DFT results

1. VMo (space group No. 129), 4/4 SL: HISS volume 14 Å³/atom
2. ordered CsAgSe₀.₅Te₀.₅ (space group No. 187): DFT (PBEsol) shear modulus (Hill average) 15.17 GPa, Young's modulus (Hill average) 38.70 GPa, elastic constant C11 66.84 GPa, elastic constant C12 33.59 GPa, elastic constant C13 11.97 GPa, elastic constant C33 34.37 GPa
3. Ca₆Pd₂SbAu₃ (space group No. 71): MACE-MPA-0 (machine-learned potential) shear modulus (Hill average) 22.13 GPa, Young's modulus (Hill average) 57.26 GPa, highest zone-centre vibration of the computed cell 187.6 cm⁻¹, energy of mixing from Ca2PdAu and Ca2SbAu in the Fm-3m structure 10.69 meV/atom, Poisson's ratio (Hill average) 0.294, longitudinal speed of sound in a polycrystal 3.378 km/s
4. RhAsSe (space group P213), -0.75% biaxial strain in the (111) plane: HLE17 computed band gap 0.7 eV